Compound & Symmetry & Functional & Result \\
\hline
Ba2PaO3N & Immm, orthorhombic & r²SCAN shifted to the HSE06 gap & refractive index at 589 nm for light polarized along a 2.28; refractive index along the b axis at 589 nm 2.09; n_c(589 nm) 2.14 \\
NiSb2O6 & P42/mnm, tetragonal & r²SCAN+U shifted to the HSE06 gap & real part of the refractive index at 589 nm with the electric field perpendicular to c 2.01; n_c(589 nm) 2.10 \\
NaMnCrF6 & P321, trigonal & r²SCAN+U shifted to the HSE06 gap & real part of the refractive index at 589 nm with the electric field perpendicular to c 1.50; n_c(589 nm) 1.48 \\
La2N2S & C2/c, monoclinic & r²SCAN shifted to the HSE06 gap & index of refraction at 22° to the a-axis for a wavelength of 589 nm 3.00; refractive index along the b axis at 589 nm 3.18; n (λ = 589 nm, E at 11° to c) 3.22 \\
Pu4MoO10 & R-3m, rhombohedral & r²SCAN shifted to the HSE06 gap & real part of the refractive index at 589 nm with the electric field perpendicular to c 2.96; n_c(589 nm) 3.00 \\
Li2MoOF5 & Cm, monoclinic & r²SCAN+U shifted to the HSE06 gap & refractive index along the b axis at 589 nm 1.62; n (λ = 589 nm, E at 38° to c) 1.63; index of refraction at 38° to the a-axis for a wavelength of 589 nm 1.92 \\
CaZr(AsO4)2 & I-4m2, tetragonal & r²SCAN shifted to the HSE06 gap & real part of the refractive index at 589 nm with the electric field perpendicular to c 1.84; n_c(589 nm) 1.96 \\
Rb2AgNp3S8 & P1, triclinic & r²SCAN+rVV10 shifted to the HSE06 gap & 589 nm refractive index along an indicatrix axis inclined at 35° to b 2.23; index of refraction at 17° to the a-axis for a wavelength of 589 nm 2.28; n (λ = 589 nm, E at 25° to c) 2.26 \\
K2PbSnSb2 & P3m1 & r²SCAN+rVV10 shifted to the HSE06 gap & real part of the refractive index at 589 nm with the electric field perpendicular to c 3.76; n_c(589 nm) 4.38 \\
RbBe2MoF8 & R-3, rhombohedral & r²SCAN+U shifted to the HSE06 gap & real part of the refractive index at 589 nm with the electric field perpendicular to c 1.46; n_c(589 nm) 1.47 \\
ordered BCl2I & Pm, monoclinic & r²SCAN+rVV10 shifted to the HSE06 gap & refractive index along the b axis at 589 nm 1.61; index of refraction at 5° to the a-axis for a wavelength of 589 nm 1.85; refractive index (589 nm, nearly ⊥ ab plane) 1.94 \\
KLiPdF5 & C2/c & r²SCAN shifted to the HSE06 gap & refractive index along the b axis at 589 nm 1.58; index of refraction at 28° to the a-axis for a wavelength of 589 nm 1.58; n (λ = 589 nm, E at 52° to c) 2.87 \\
Zr2ON2 & P1, triclinic & r²SCAN shifted to the HSE06 gap & index of refraction at 33° to the a-axis for a wavelength of 589 nm 2.68; n (λ = 589 nm, E at 14° to c) 2.71; refractive index at 589 nm nearly normal to the ac plane 2.72 \\
Ca2TeI2 & P-3m1, trigonal & r²SCAN+rVV10 shifted to the HSE06 gap & real part of the refractive index at 589 nm with the electric field perpendicular to c 2.21; n_c(589 nm) 2.17 \\
Rb2Np3O8(TeO3)2 & P-1, triclinic & r²SCAN shifted to the HSE06 gap & n (λ = 589 nm, E at 3° to c) 1.85; 589 nm refractive index along an indicatrix axis inclined at 40° to b 1.92; index of refraction at 24° to the a-axis for a wavelength of 589 nm 1.97 \\
Cs3CaHg2Cl9 & P-3m1, trigonal & r²SCAN+rVV10 shifted to the HSE06 gap & real part of the refractive index at 589 nm with the electric field perpendicular to c 1.93; n_c(589 nm) 1.89 \\
alumotantite (AlTaO4) & - & r²SCAN shifted to the HSE06 gap & refractive index at 589 nm for light polarized along a 2.15; refractive index along the b axis at 589 nm 2.07; n_c(589 nm) 2.09 \\
CsPuSe2 & R-3m, rhombohedral & r²SCAN+rVV10 shifted to the HSE06 gap & real part of the refractive index at 589 nm with the electric field perpendicular to c 2.61; n_c(589 nm) 2.24 \\
C4H4N2 & Pna21, orthorhombic & r²SCAN+rVV10 shifted to the HSE06 gap & refractive index at 589 nm for light polarized along a 1.83; refractive index along the b axis at 589 nm 1.85; n_c(589 nm) 1.54 \\
C24H32N2O4 & P-1, triclinic & r²SCAN+rVV10 shifted to the HSE06 gap & index of refraction at 30° to the a-axis for a wavelength of 589 nm 1.71; 589 nm refractive index along an indicatrix axis inclined at 20° to b 1.80; n (λ = 589 nm, E at 39° to c) 3.11 \\
CoBPO4(OH)2 & P3121 & r²SCAN+U shifted to the HSE06 gap & real part of the refractive index at 589 nm with the electric field perpendicular to c 1.64; n_c(589 nm) 1.67 \\
RbIn2NpI6 & R3, rhombohedral & r²SCAN+rVV10 shifted to the HSE06 gap & real part of the refractive index at 589 nm with the electric field perpendicular to c 2.13; n_c(589 nm) 2.12 \\
SiH2Cl2 & Fdd2, orthorhombic & r²SCAN+rVV10 shifted to the HSE06 gap & refractive index at 589 nm for light polarized along a 1.69; refractive index along the b axis at 589 nm 1.57; n_c(589 nm) 1.64 \\
TlHgIrCl6 & P312, trigonal & r²SCAN shifted to the HSE06 gap + SOC & real part of the refractive index at 589 nm with the electric field perpendicular to c 2.17; n_c(589 nm) 2.08 \\